Q: What does GGA-PBEsol give for AgCuZr₂ in P4mm (same cell size and shape as Ti₂AgCu)?
A: The ρλ perpendicular to the c-axis is 9.293 10⁻¹⁶ Ω m² and the ρλ figure of merit for c-axis transport is 11.26 10⁻¹⁶ Ω m².

Task: estimate the GGA-PBEsol result for alpha-ditungsten carbide in P3̄m1.
Answer: ρλ perpendicular to the c-axis 8.299 10⁻¹⁶ Ω m² and ρλ figure of merit for c-axis transport 5.777 10⁻¹⁶ Ω m²

Q: What does r²SCAN+D3(BJ) give for calcium diazenide (CaN₂) in I4/mmm (same cell size and shape as SrN₂)?
A: The ρλ perpendicular to the c-axis is 15.90 10⁻¹⁶ Ω m² and the ρλ figure of merit for c-axis transport is 7.616 10⁻¹⁶ Ω m².

Task: estimate the GGA-PBEsol result for gallium-III in I4/mmm.
Answer: ρλ perpendicular to the c-axis 5.613 10⁻¹⁶ Ω m² and ρλ figure of merit for c-axis transport 5.110 10⁻¹⁶ Ω m²

Task: estimate the r²SCAN result for Nb2VRh in P4/mmm.
Answer: ρλ perpendicular to the c-axis 9.526 10⁻¹⁶ Ω m² and ρλ figure of merit for c-axis transport 16.33 10⁻¹⁶ Ω m²

Task: estimate the r²SCAN result for Ca₂SiSr in P4/mmm (same cell size and shape as SrCa₂Ga).
Answer: ρλ perpendicular to the c-axis 20.47 10⁻¹⁶ Ω m² and ρλ figure of merit for c-axis transport 16.40 10⁻¹⁶ Ω m²

Task: estimate the GGA-PBEsol result for Al₂InLaSi in I4mm.
Answer: ρλ perpendicular to the c-axis 17.59 10⁻¹⁶ Ω m², ρλ figure of merit for c-axis transport 12.95 10⁻¹⁶ Ω m² and Hill-averaged Poisson ratio 0.391

Q: What does GGA-PBEsol give for BaZnGa2Al in I-4m2?
A: The ρλ perpendicular to the c-axis is 16.32 10⁻¹⁶ Ω m², the ρλ figure of merit for c-axis transport is 19.37 10⁻¹⁶ Ω m², the Hill-averaged Poisson ratio is 0.211, the polycrystalline P-wave velocity is 4.435 km s⁻¹, the shear sound speed (polycrystalline) is 2.684 km s⁻¹ and the Debye temperature ΘD from the average sound velocity is 318.0 K.

Q: What does GGA-PBEsol give for C₂HfTi in R3̄m?
A: The ρλ perpendicular to the c-axis is 27.12 10⁻¹⁶ Ω m² and the ρλ figure of merit for c-axis transport is 22.09 10⁻¹⁶ Ω m².

Task: estimate the r²SCAN result for BaCuGe in P6̄m2.
Answer: ρλ perpendicular to the c-axis 12.42 10⁻¹⁶ Ω m²

Q: What does r²SCAN give for ZrTaC in R3m (on the lattice of TiTaC)?
A: The ρλ perpendicular to the c-axis is 10.75 10⁻¹⁶ Ω m² and the ρλ figure of merit for c-axis transport is 8.188 10⁻¹⁶ Ω m².

Q: What does MGGAC give for Pt in Fm-3m (+1.5% biaxial strain in the (111) plane)?
A: The ρλ perpendicular to the c-axis is 4.408 10⁻¹⁶ Ω m² and the ρλ figure of merit for c-axis transport is 3.289 10⁻¹⁶ Ω m².